First-principles data

When aqueous-phase [Mo(C2H6O7P2)(H2O)4]+ (octahedral, quartet, ligand bound by 2 phosphoryl O, protonated at alcohol O and phosphoryl O ×2; ligand, in any protonation state: 1-hydroxyethane-1,1-diphosphonate) is calculated with B3LYP-D4/C-PCM with 12 explicit outer waters, the mean molybdenum–phosphoryl oxygen bond length is 2.103 Å, the average molybdenum–water bond length is 2.156 Å, the no. of H-bonds donated to outer H₂O is 9 and the number of H-bonds accepted by the solute from the outer waters is 6.